Computed values

ZnPd₂LaMg [I4̄m2, tetragonal] by BEEF-vdW -> average DOS within approximately ±0.4 eV of the Fermi level 0.518 states/eV per atom
Rh₃La₂Ge [P6₃/mmc, hexagonal], point defect Al_{Ge}, 1 in 6 by PBEsol -> average DOS within approximately ±0.4 eV of the Fermi level 0.634 states/eV per atom
Nb₄O₅ [P4₂/nmc, tetragonal] by HSE06 -> average DOS within approximately ±0.4 eV of the Fermi level 0.174 states/eV per atom
AuGeAs2 [I-42d], neutral As vacancy, 32-atom cell by r²SCAN+rVV10 -> average DOS within approximately ±0.4 eV of the Fermi level 0.409 states/eV per atom
Sc₆Te₄S [C2/m, monoclinic] by r²SCAN+SOC -> average DOS within approximately ±0.4 eV of the Fermi level 0.527 states/eV per atom
Ga₃Ca₅ [Fmmm, orthorhombic], point defect Na_{Ca} (4-fold site), 1 in 20 by HSE12s -> average DOS within approximately ±0.4 eV of the Fermi level 0.589 states/eV per atom
Ni₄Pd₂FeMn [Pm, monoclinic], point defect Pt_{Pd} (site 2 of 4), 25% Pt by r2SCAN -> average DOS within approximately ±0.4 eV of the Fermi level 0.511 states/eV per atom, spin polarisation in the vicinity of the Fermi level -44.52 %, total spin magnetic moment of the cell 20.98 Bohr magnetons, largest local magnetic moment (spin contribution) 3.901 Bohr magnetons
ordered Mg₂.₅Zn₀.₅Ga [P6₃/mmc, hexagonal], point defect Li_{Zn}, 1 in 6 by HISS -> average DOS within approximately ±0.4 eV of the Fermi level 0.234 states/eV per atom
Pd₃Ca₂Si [R3̄m, rhombohedral], point defect Ge_{Si}, 25% Ge by r2SCAN -> average DOS within approximately ±0.4 eV of the Fermi level 0.343 states/eV per atom
ZrNbMoN3 [P-3m1], In substituting for Mo, 1 in 8 by r²SCAN+D3(BJ) -> average DOS within approximately ±0.4 eV of the Fermi level 0.382 states/eV per atom
Cu₂GeSe₃ [P31m, trigonal], point defect Si_{Ge}, 1 in 6 by vdW-DF -> average DOS within approximately ±0.4 eV of the Fermi level 0.439 states/eV per atom
Ba2AuZn3 [Fmmm], neutral Au vacancy, 36-atom cell by HSE06 -> average DOS within approximately ±0.4 eV of the Fermi level 0.625 states/eV per atom
B2 PdAl [Pm-3m], Hf substituting for Pd, 12.5% Hf by WC -> average DOS within approximately ±0.4 eV of the Fermi level 0.330 states/eV per atom
Al2NP [P-4m2] by SCAN+rVV10 -> average DOS within approximately ±0.4 eV of the Fermi level 0.121 states/eV per atom
α-Ta₂C [P3̄m1, trigonal], point defect Sn_{Ta}, 1 in 18 by r2SCAN -> average DOS within approximately ±0.4 eV of the Fermi level 0.251 states/eV per atom
WRe₄Ta₂ [C2/m, monoclinic] by HISS+SOC -> average DOS within approximately ±0.4 eV of the Fermi level 0.448 states/eV per atom
RhHfP [P31m, trigonal], point defect V_{P}× (next to 3 Hf and 6 Rh), 27-atom cell by HSE03 -> average DOS within approximately ±0.4 eV of the Fermi level 0.329 states/eV per atom
Ba3Cu2Si4 [C2/m], neutral Si vacancy (next to 2 Cu and 1 Si), 27-atom cell by r2SCAN -> average DOS within approximately ±0.4 eV of the Fermi level 0.483 states/eV per atom
Mo₂WTaS₈ [Pm, monoclinic], point defect W_{Mo}× (site 2 of 2), 24-atom cell by GFN1-xTB (tight binding) -> average DOS within approximately ±0.4 eV of the Fermi level 0.270 states/eV per atom
Ga₃CuPd₄Sr₂ [P4̄m2, tetragonal], point defect Zn_{Pd} (site 1 of 3), 25% Zn by HSE06 -> average DOS within approximately ±0.4 eV of the Fermi level 0.367 states/eV per atom
La₄AsTe₃ [I4/mmm, tetragonal], point defect Cl_{Te} (site 1 of 2), 16.7% Cl by TASK -> average DOS within approximately ±0.4 eV of the Fermi level 0.536 states/eV per atom
CuPt₃La₄ [Pmm2, orthorhombic] by HSE06 -> average DOS within approximately ±0.4 eV of the Fermi level 0.679 states/eV per atom
Ga₆IrRuBa₂ [Fm3̄m, cubic] by LDA -> average DOS within approximately ±0.4 eV of the Fermi level 0.385 states/eV per atom
AgPd₉Zr₂ [P4/mmm, tetragonal] by GAM -> average DOS within approximately ±0.4 eV of the Fermi level 0.534 states/eV per atom
V5S4 [I4/m], Cl substituting for S, 1 in 12 by HSE06 -> average DOS within approximately ±0.4 eV of the Fermi level 0.422 states/eV per atom
RhPdSe₃ [R3̄, rhombohedral], point defect V_{Rh}×, 30-atom cell by r²SCAN+D3(BJ)-ATM -> average DOS within approximately ±0.4 eV of the Fermi level 0.484 states/eV per atom
Pt₁₂Mg₃Ge [P4/mmm, tetragonal] by TM -> average DOS within approximately ±0.4 eV of the Fermi level 0.674 states/eV per atom
Mg4In3 [P63/m] by HISS -> average DOS within approximately ±0.4 eV of the Fermi level 0.343 states/eV per atom
Fe₃O₄ [Cmcm, orthorhombic] by HSE06 (remark: doubtful: the cell isn't fully relaxed) -> average DOS within approximately ±0.4 eV of the Fermi level 0.148 states/eV per atom, largest local magnetic moment (spin contribution) 3.973 Bohr magnetons; vs observed: Fe3O4 (Fd-3m): ordered moment 3.82 μB (single crystal, for Fe, 298 K, A (tetrahedral) site, 1.2% Ti, room temperature uncertain)
MoWNb₂Se₈ [P6̄m2, hexagonal], point defect W_{Se}× (site 3 of 4), 36-atom cell by HSE06+D3(BJ) -> average DOS within approximately ±0.4 eV of the Fermi level 0.260 states/eV per atom
MgMn2Rh3 [P4/mmm] by SOGGA -> average DOS within approximately ±0.4 eV of the Fermi level 0.820 states/eV per atom, spin polarisation in the vicinity of the Fermi level 65.33 %, largest local magnetic moment (spin contribution) 3.334 Bohr magnetons
Ta₂LaN₄ [Cmcm, orthorhombic], point defect Y_{La}, 1 in 6 by r²SCAN+SOC -> average DOS within approximately ±0.4 eV of the Fermi level 0.164 states/eV per atom